MoWO6 (P4mm), V substituting for W, 1 in 4 | r2SCAN (remark: doubtful) | total magnetization of the cell: 0.111 μ_B | maximum local spin moment: 0.014 μ_B
Al7P6As (R3m), neutral Al vacancy (site 2 of 7), 56-atom cell | r2SCAN+rVV10 (remark: doubtful: the moment doesn't fit the electron count, so bands are partly filled on this k-mesh) | total magnetization of the cell: 1.444 μ_B | maximum local spin moment: 0.237 μ_B
Zn2HgCd4S7 (#8), Sb-for-S substitution (Sb(S)) (site 3 of 7), substitution level 1/21 | TASK | total magnetization of the cell: 1 μ_B | maximum local spin moment: 0.289 μ_B
CoCaS2O8 (#12), neutral O-site vacancy (V(O)) (site 2 of 3), periodic cell with 36 atoms | optB88-vdW | total magnetization of the cell: 9 μ_B | maximum local spin moment: 2.616 μ_B